Ni_4 cluster on the clean distorted cubic TaN(100) surface, prior to any reaction with the substrate
functional: RPBE
remark: the same calculation in r2SCAN+rVV10 missed its lab check; a much lower form may have been missed; the heaped form may be barely stable, or a saddle; a soft, vacancy-free slab, unlike the real crystal; the flat form isn't level
energy of the heaped or upright form less the flat-lying form: 0.53 eV